Simulation summary

## Mn6 Pt1 Rh1 (space group P4/mmm)
DFT (r2SCAN) results
magnetic moment: 0.89 Bohr magnetons per atom

## Mn1 P1 Ta1 (space group P-62m)
DFT (r2SCAN) results
worst-axis ρ_0λ: 27.4 ×10⁻¹⁶ Ω m²
charge-current spin polarization P_j: 5 %

## Sr2InRhO6 (space group P21/c)
r2SCAN shifted to the HSE06 gap results
refractive index n (λ → ∞): 2.64
high-frequency dielectric constant ε_∞: 7.00
real refractive index (589 nm): 2.72
Δn(λ → ∞): 0.124
birefringence value (Δn) at λ = 589 nm: 0.668
direct absorption onset at α = 1 μm⁻¹: 1.52 eV

## C16H12Cl4N2 (space group P2_1/c)
r2SCAN+rVV10 results
number of electrons in occupied 2p states per C atom: 2.7
DOS-weighted average of E − E_VBM over occupied C 2p states: -5.03 eV
number of electrons in occupied 1s states per H atom: 0.7
DOS-weighted average of E − E_VBM over occupied H 1s states: -5.64 eV
number of electrons in occupied 2p states per N atom: 3.6
DOS-weighted average of E − E_VBM over occupied N 2p states: -3.08 eV

## Au1 Li1 Te3 Th1 (space group Cmcm)
r2SCAN+rVV10 results
electric field gradient V_zz at Li: 0.095 ×10²¹ V/m²
Li quadrupolar asymmetry parameter η_Q: 0.23
Li NQCC (absolute value): 0.092 MHz
highest NQR transition frequency for Li: 0.046 MHz
electric field gradient V_zz at Th: 6.83 ×10²¹ V/m²
Th quadrupolar asymmetry parameter η_Q: 0.74

## Ba2 O2 Sb2 Se3 (space group C2/m)
r2SCAN+rVV10 results
elastic modulus c11: 62.6 GPa
elastic modulus c12: 36.0 GPa
elastic modulus c13: 24.6 GPa
elastic modulus c22: 93.2 GPa
elastic modulus c23: 17.3 GPa
elastic modulus c33: 75.7 GPa

## Se4 Ta1 V1 (space group C2/m)
r2SCAN+rVV10 results
modulus of rigidity (G): 26.1 GPa
Young modulus: 63.6 GPa
Poisson's ratio: 0.22
volumetric mass density: 6.94 g/cc
bulk modulus under hydrostatic loading: 32.2 GPa
universal anisotropy index (5G_V/G_R + K_V/K_R − 6): 2.7

## Au2 Y1 (space group Cmcm)
DFT (r2SCAN) results
absorption cross section per particle volume (C_abs/V) for a small sphere immersed in water, 400 to 700 nm: 31 μm²/μm³
absorption cross section per particle volume (C_abs/V) for a small sphere immersed in water, 700 to 1350 nm: 3.9 μm²/μm³

## Au5 Ba1 La4 (space group P4/mmm)
DFT (r2SCAN) results
number of electrons in occupied 5d states per Au atom: 9.6
mean energy of the filled gold 5d states measured from the Fermi level: -4.81 eV

## Sc4MgFe (space group F-43m)
DFT (r2SCAN) results
ΔH_f: 0.04 eV/atom

## Co2 Mg3 Y4 (space group P2/m)
DFT (r2SCAN) results
bulk modulus K: 47 GPa

## Np1 S8 Ti4 (space group R-3m)
DFT (r2SCAN) results
atomic volume: 20.8 Å³ per atom

## Pd8Te2Se (space group C2/m)
DFT (r2SCAN) results
DOS at the Fermi level: 0.44 per eV per atom

## C1 Mg2 Y6 (space group C2/m)
DFT (r2SCAN) results
mean Bader basin volume V_Bader of Y: 23.6 Å^3
mean Bader basin volume V_Bader of Mg: 40.2 Å^3
mean Bader basin volume V_Bader of C: 20.8 Å^3

## Co3 Cr1 Zr2 (space group R-3m)
DFT (r2SCAN) results
imaginary dielectric function ε_2 (interband only) at 0.5 eV: 82
imaginary dielectric function ε_2 (interband only) at 0.75 eV: 58
imaginary dielectric function ε_2 (interband only) at 1 eV: 42
imaginary dielectric function ε_2 (interband only) at 1.25 eV: 37
imaginary dielectric function ε_2 (interband only) at 1.5 eV: 35
imaginary dielectric function ε_2 (interband only) at 2 eV: 30

## Rh2 Zn1 Zr1 (space group P4/mmm)
DFT (r2SCAN) results
atomic volume: 15.5 Å³ per atom

## C18H16N2S2 (space group P2_1/c)
hybrid DFT (HSE06) results
theoretical minimum direct energy gap: 4.25 eV
theoretical fundamental gap including spin–orbit effects: 4.19 eV

## Mg1 Na2 Sn1 (space group P6_3/mmc)
DFT (r2SCAN) results
elastic modulus c11: 71.9 GPa
elastic modulus c12: 16.1 GPa
elastic modulus c13: 6.1 GPa
elastic modulus c33: 42.6 GPa
elastic modulus c44: 15.0 GPa

## As1 Mg1 P1 Sr2 (space group Cmc2_1)
r2SCAN+rVV10 results
As NQCC (absolute value): 54.5 MHz
highest NQR transition frequency for As: 30.5 MHz
electric field gradient V_zz at P: -2.13 ×10²¹ V/m²
P quadrupolar asymmetry parameter η_Q: 0.18

## Ga2 La1 Mg1 Pt2 (space group P-3m1)
DFT (r2SCAN) results
density of states at the Fermi level with spin-orbit coupling: 0.58 per eV per atom

## C10H7F2MnO2 (space group P-1)
r2SCAN+rVV10 results
ΔH_f: -0.30 eV/atom

## Ba3 O9 Os2 Zn1 (space group P6_3/mmc)
DFT (r2SCAN) results
number of electrons in occupied 5p states per Ba atom: 5.9
DOS-weighted average of E − E_VBM over occupied Ba 5p states: -11.78 eV
number of electrons in occupied 3d states per Zn atom: 9.9
DOS-weighted average of E − E_VBM over occupied Zn 3d states: -5.71 eV
number of electrons in occupied 5d states per Os atom: 5.3
DOS-weighted average of E − E_VBM over occupied Os 5d states: -4.60 eV

## Cd1 O6 Ru1 Tl2 (space group R3)
DFT (r2SCAN) results
d_NN(Ru–O): 1.95 Å
d_NN(Tl–O): 2.20 Å
d_NN(Cd–O): 2.22 Å

## B1 Bi1 Co2 O10 P2 (space group P2_1/m)
r2SCAN+U results
elastic modulus c46: 26.9 GPa